Calculated properties

porous low-k organosilicate glass (SiCOH) with two methyl groups per three Si atoms (simulated as Si27C18O45H54), reaction Si-O + H2 → Si-H + H-O of one molecule with one Si-O bond, at one 1.63 Å bond picked as typical, with the attacked Si bonded to 3 O and 1 C, and the leaving O to 2 Si at an angle of 133° to the bond, before the molecule comes; r2SCAN+rVV10 (remark: the glass is a bond-switching model); Bader charge on Si at the site of attack: 3.15 e; atoms-in-molecules (AIM) net charge of the leaving oxygen: -1.64 e
amorphous hydrogenated silicon carbonitride (a-SiCN:H) containing 39 at.% hydrogen (Si36N22C28H54 model), reaction Si-CH3 + H2S → Si-SH + CH4 of one molecule with one Si-CH3 bond, at one 1.85 Å bond picked as typical, with the attacked Si bonded to 1 H, 2 N and 1 C, and the leaving C to 3 H and 1 Si at angles of 110°, 111° and 111° to the bond, in the product; r2SCAN+rVV10 (remark: the glass is a bond-switching model); Bader charge on Si at the site of attack: 2.89 e; net atomic charge of the molecule's S from Bader analysis: -0.72 e